DFT results

| formula | symmetry | functional | bulk modulus [GPa] |
|---|---|---|---|
| ScNi2Al | P6_3/mmc, hexagonal | PBEsol | 131 |
| KInRuH6 | P312, trigonal | HSE06 | 42 |
| Sr4AgAu3P2Sb2 | Imm2, orthorhombic | PBEsol | 60 |
| Mg4SSe2Te | P-4m2, tetragonal | PET-MAD-S 1.6 (machine-learned potential) | 47 |
| RbHI2 | I4/mcm | MACE-MPA-0 (machine-learned potential) | 10 |
| MgCd2HgS2Se2 | Pm, monoclinic | PBEsol | 55 |
| CaGa2Se2Te2 | Cccm | PET-OMAD-S (machine-learned potential) | 32 |
| BaNb2O6 | Pbam, orthorhombic | PET-OMat-S+D3(BJ) (machine-learned potential) | 117 |